DFT results

At the DFT-PBEsol level, alpha-cristobalite SiO2 (space group P41212) (remark: doubtful: it includes the strain energy of another functional's geometry) shows a formation energy of -2.86 eV per atom. In experiments on it, the formation enthalpy is -906.9 kJ/mol, or -3.1331 eV/atom (α-cristobalite, 298 K).

At the hybrid DFT (HSE06) level, In3Ag5O4 (space group P2) shows a calculated band gap of 0.00 eV.

According to SCAN, Ni4GeSi3 (space group P21) has a calculated band gap of 0.00 eV.

According to SCAN, CaCu2Ge2 (space group I4/mmm) (at the lattice parameters of CeCu2Ge2) has a density of states within about 0.2 eV of the Fermi level of 0.286 states/eV per atom.

According to DFT-PBE, Hf2Nb2VC5 (space group R3m) has a density of states within about 0.2 eV of the Fermi level of 0.343 states/eV per atom.

According to hybrid DFT (HSE06), a sheet of TiSn2S3Se3 (+1% uniaxial strain along a shortest lattice vector) has a calculated smallest direct gap of 1.328 eV.

At the DFT (LDA) level, a sheet of CrCl3 (+3% biaxial strain in its plane) shows a calculated band gap of 1.56 eV.

According to DFT (LDA), PbGe4 (space group I-4m2) (remark: doubtful) has a density of states within about 0.2 eV of the Fermi level of 0.125 states/eV per atom.

According to rev-vdW-DF2, WMo3Te8 (space group Pmm2) has a volume of 25.4 Å³ per atom.

At the PBE0@PBE level, KLaHf2O6 (space group Amm2) (at a pressure of 4 GPa) shows a calculated smallest direct gap of 6.300 eV.

According to DFT-PBE, WSiC2 (space group Cm) ((001) biaxial strain, ε = -0.8%) has a density of states within about 0.4 eV of the Fermi level of 0.335 states/eV per atom.

At the PBE+D3(BJ) level, AlB3N4 (space group Imm2) (at a pressure of 6 GPa) shows a longest distance from N to its first shell of neighbours of 1.559 Å and a change in volume of -11.71 %.